orthorhombic Ca2Pd2Ag (Immm)
functional: phonons alone in r2SCAN, at 300 K
mean free path of electrons at 300 K in r2SCAN, with any correction for spin-orbit coupling: 25.1 nm
phonon-limited resistivity at 300 K: 7.16 μΩ cm

tetragonal Ti2MoZn (P4/mmm), (102) facet
functional: r2SCAN+rVV10
work function: 4.5 eV

inverse spinel Zn2SnO4 (Imma)
functional: DFT-HSE06
lattice thermal conductivity along a at 300 K by the Boltzmann equation in HSE06: 10.98 W/(m K)
lattice thermal conductivity along b at 300 K by the Boltzmann equation in HSE06: 14.43 W/(m K)
lattice thermal conductivity along c at 300 K by the Boltzmann equation in HSE06: 10.83 W/(m K)
free path beyond which half of the heat is carried at 300 K by the Boltzmann equation in HSE06: 128.8 nm
mean lattice thermal conductivity with one isotope of each element at 300 K by the Boltzmann equation in HSE06: 12.29 W/(m K)
share of the heat-carrying phonons' scattering that is by four-phonon collisions at 300 K by the Boltzmann equation in HSE06: 6.9 %

rhombohedral SmAgO2 (R-3m)
functional: an optimally tuned hybrid
remark: 4f levels left out
theoretical band gap: 4.4 eV

SrLa2Te3 (P-3m1)
functional: r2SCAN+rVV10
density: 5.94 g/cm³
energy above competing phases: 15 meV/atom
cohesive energy: 4.86 eV/atom
states at Fermi level: 0.43 per eV per atom

hexagonal Ga2BAs3O12 (P6_3/m)
functional: r2SCANh
electronic permittivity: 2.99
lowest optical vibration at Γ: 77 cm⁻¹
highest vibration at Γ, with the longitudinal shift: 1448 cm⁻¹

trigonal Th2(CN2)N2 (P-3m1)
functional: DFT-HSE06
volume: 16 Å³ per atom

rhombohedral Mo3S3Br (R-3), (11-23) facet
functional: DFT-r2SCAN
surface energy: 0.4 J/m²

monoclinic Ba2LaBiO6 (C2/m)
functional: DFT-HSE06
theoretical least direct gap: 3.88 eV
density: 7.07 g/cm³
energy above competing phases: -55 meV/atom
experiment: optical gap = 1.77 eV (monoclinic double perovskite, powder, diffuse reflectance)

tetragonal LiMg2InTe4 (I-42m)
functional: perturbation theory (r2SCAN)
electronic permittivity, as AMSET was given it: 5.7

monoclinic PbS3 (P2_1/m), (001) facet
functional: r2SCAN+rVV10
surface energy: 0.2 J/m²

tetragonal Sc2Ag3 (I4/mmm), wavelength: 633, thickness: 10
functional: DFT-r2SCAN
yellowness b*: 0.0
chroma C*: 1
share of sunlight that a flat surface absorbs: 46 %
transmittance of daylight through a film 10 nm thick: 35 %
width of the hyperbolic range of photon energy: 0.00 eV
contrast of the reflectance between polarisations at 633 nm: 3 points

monoclinic Na2Zn2O3 (P2_1/c)
functional: HSE06, on the structure from r2SCAN
electronic permittivity in HSE06: 3.22

HfReSi (P-62m)
functional: G0W0 from r2SCAN
lifetime of electrons at 2 eV by G0W0: 14.2 fs
inelastic mean free path of electrons at 2 eV by G0W0: 3.2 nm
inelastic mean free path of electrons at 5 eV by G0W0: 1.3 nm
lifetime of holes at 2 eV by G0W0: 8.0 fs
inelastic mean free path of holes at 2 eV by G0W0: 1.7 nm

CaMoO3 (Pnma)
functional: r2SCAN+U, with HSE06's ε∞
static dielectric constant: 23

orthorhombic zinc tin nitride (Pna2_1)
functional: r2SCAN+rVV10
largest acousto-optic figure of merit for longitudinal sound: 12.73 10⁻¹⁵ s³/kg
largest Brillouin figure n⁷p²/ρv: 1390 10⁻⁹ m² s/kg
change of the mean refractive index with pressure: -10.46 10⁻³ per GPa
largest stress-optic coefficient: 4.90 per TPa

tetragonal ThHg6 (P4/mmm), (101) facet
functional: DFT-r2SCAN
work function: 4.0 eV

wurtzite-derived Zn2PN3, temperature: 300, grain: 20, mass of: P, mass: 65.4
functional: Boltzmann equation in r2SCAN, with P's mass set to 65.4
mean lattice thermal conductivity in grains of 20 nm at 300 K by the Boltzmann equation in r2SCAN, with one element's mass changed: 4.49 W/(m K)

Sr2BeO3 (Cmce)
functional: DFT-r2SCAN
lattice thermal conductivity in its best direction at 300 K by the Boltzmann equation in r2SCAN: 4.14 W/(m K)

NaAgGa2O4 (P-3m1), temperature: 300
functional: DFT-r2SCAN
lattice thermal conductivity in its best direction at 300 K by the Boltzmann equation in r2SCAN: 15.79 W/(m K)
mean lattice thermal conductivity with one isotope of each element at 300 K by the Boltzmann equation in r2SCAN: 13.14 W/(m K)
share of the heat-carrying phonons' scattering that is by four-phonon collisions at 300 K by the Boltzmann equation in r2SCAN: 7.7 %
free path beyond which half of the heat is carried at 300 K by the Boltzmann equation in r2SCAN: 25.8 nm
lattice thermal conductivity along a at 300 K by the Boltzmann equation in r2SCAN: 15.79 W/(m K)
lattice thermal conductivity along b at 300 K by the Boltzmann equation in r2SCAN: 15.79 W/(m K)

hexagonal HfTaAlC (P-6m2)
functional: Ziman's formula (on r2SCAN's electron-phonon coupling, with PBEsol's spin-orbit correction)
rise of the phonon-limited resistivity with temperature at 300 K: 0.395 % per K

tetragonal CuAlGeSe4 (I-4)
functional: r2SCAN+rVV10
formation energy: -0.6 eV per atom

MgHg3Te4 (P-43m), temperature: 300
functional: DFT-HSE06
lattice thermal conductivity in its best direction at 300 K by the Boltzmann equation in HSE06: 1.15 W/(m K)
mean lattice thermal conductivity with one isotope of each element at 300 K by the Boltzmann equation in HSE06: 1.15 W/(m K)
share of the heat-carrying phonons' scattering that is by four-phonon collisions at 300 K by the Boltzmann equation in HSE06: 39.5 %
free path beyond which half of the heat is carried at 300 K by the Boltzmann equation in HSE06: 97.7 nm
lattice thermal conductivity along a at 300 K by the Boltzmann equation in HSE06: 1.15 W/(m K)
lattice thermal conductivity along b at 300 K by the Boltzmann equation in HSE06: 1.15 W/(m K)

Bi2MgTiO6 (R3)
functional: DFT-r2SCAN
lattice thermal conductivity along a at 300 K by the Boltzmann equation in r2SCAN: 2.50 W/(m K)
lattice thermal conductivity along b at 300 K by the Boltzmann equation in r2SCAN: 2.50 W/(m K)
lattice thermal conductivity along c at 300 K by the Boltzmann equation in r2SCAN: 2.40 W/(m K)
free path beyond which half of the heat is carried at 300 K by the Boltzmann equation in r2SCAN: 30.7 nm
mean lattice thermal conductivity with one isotope of each element at 300 K by the Boltzmann equation in r2SCAN: 2.47 W/(m K)
share of the heat-carrying phonons' scattering that is by four-phonon collisions at 300 K by the Boltzmann equation in r2SCAN: 23.8 %